1. Si(100)-(2×1), with one H on each dimer atom, etch step F2(g) → F (on a further Si and a further Si) + F (on the site's own Si), with the surface's Si-Si parted (the first reaction of F2 near the Si-Si dimer bond of (*Si)2(*SiH)SiH), 1.18 nm² cell: ωB97M-V//r2SCAN+rVV10 (remark: not checked against measurements) reaction energy (from the separated reactants to the product) -6.06 eV
2. clean ruthenium (0001) surface, reaction [C4H7O]* + Ru(PhEt)(Et-chd) → [C4H7O]Ru(PhEt)* + Et-chd (Ru(PhEt)(Et-chd) = (1-ethyl-1,4-cyclohexadiene)(ethylbenzene)ruthenium) at a full inhibitor layer of butanal (bound by butanal → C4H7O* + ½ H2; 3.8 per nm²), less one molecule per cell,, supercell area of 1.57 nm²: optB88-vdW//r2SCAN+rVV10 (remark: not checked against measurements; a spectator ligand has slipped on or left its metal) reaction energy (from the separated reactants to the separated products) -0.28 eV
3. *CH3C(O)CHO → *CH3C(CH)O + *O over Cu(111): optB88-vdW//rev-vdW-DF2 (remark: not checked against measurements) reaction energy (each species adsorbed separately) 0.33 eV
4. reaction of adsorbed cyclo[C(CCHO)CCHCHCH] with adsorbed O to adsorbed cyclo[C(CCO)CCHCHCH] and OH on Rh(211): rev-vdW-DF2 (remark: not checked against measurements) reaction energy (each species adsorbed separately) -0.16 eV